Computed values

Na2AcSbTe4 in No. 10, substitutional Br impurity at the Te site (Br_Te) (next to 1 Ac, 3 Na and 2 Sb), 1 out of 16 by HLE16 → calculated width of the largest electronic gap close to EF 1.215 eV, calculated E_LUMO − E_HOMO 0.000 eV
In2Ga4Te3S3, substitutional Bi impurity at the Te site (Bi_Te) (next to 3 Ga) in a sheet, 1 out of 9 by r2SCAN+D3(BJ) (remark: doubtful) → substitution energy E_sub 1.54 eV
TaMo3S4Se4 in No. 1, substitutional P impurity at the Se site (P_Se) (site 3 of 4), 1 out of 8 by rVV10 → density of states within about 0.4 eV of the Fermi energy 0.456 states/eV per atom
CrIr5 in No. 189 by r²SCAN (remark: doubtful: it includes the strain energy of another functional's geometry) → E_form -0.05 eV/atom
CsCl-type GdCu by HSE06 (remark: doubtful: it includes the strain energy of another functional's geometry) → E_form -0.11 eV/atom
CaPd6Cu6 in C2/m, neutral Cu-on-Pd antisite (site 3 of 3), 26-atom cell, from the pure elements by HSE06 (remark: doubtful: it includes the strain energy of another functional's geometry) → formation enthalpy 0.50 eV
BaCa2Sn(110) surface in No. 63, 9.5 Å thick by PET-OMat-S (machine-learned potential) → surface energy 0.50 J/m²
BaPdCuGa2(110) surface in No. 129, 10.9 Å thick by GGA-PBEsol → density of states within about 0.2 eV of the Fermi energy 0.552 states/eV per atom
HfGeSi2O8 in Cmm2, N substituting for O (next to 1 Ge, 1 Hf and 1 Si), 1 in 16 by r²SCAN → total spin moment per cell 1 μ_B, largest local spin magnetic moment μ_spin 0.646 μ_B
Sc3Pt2Sn3 in No. 189 by r²SCAN → E_form -0.97 eV/atom
In4AlN2As3(11-20) surface in No. 160, 3.9 Å thick by PET-OMat-S (machine-learned potential) → surface energy 0.27 J/m²
Sr2P2O7 (strontium pyrophosphate) in No. 12 by GGA-PBEsol → harmonic mean of the directional hole effective masses 2.672 m0, shear modulus (VRH average) 26.59 GPa, Young's modulus E in the Hill approximation 71.93 GPa, Voigt-Reuss-Hill Poisson ratio ν_VRH 0.353, longitudinal sound velocity vl (polycrystalline) 5.692 km/s
MoBr4 in C2/m, neutral Mo vacancy, 30-atom cell by HSE06 (remark: doubtful: the cell, or its vacuum, may be too small for this result) → calculated width of the largest electronic gap close to EF 0.620 eV, calculated E_LUMO − E_HOMO 0.620 eV, total spin moment per cell 4 μ_B, largest local spin magnetic moment μ_spin 1.047 μ_B
Li5NBr2 in Immm, neutral N-on-Br antisite, 40-atom cell by r²SCAN → total spin moment per cell 2 μ_B, largest local spin magnetic moment μ_spin 0.728 μ_B
Y6C2N in No. 12 by GGA-PBEsol → density of states within about 0.4 eV of the Fermi energy 0.814 states/eV per atom
SrZn2GeSi in No. 107, neutral vacancy on the Sr sublattice (V_Sr), 25 atoms/cell by OFR2 → density of states within about 0.4 eV of the Fermi energy 0.219 states/eV per atom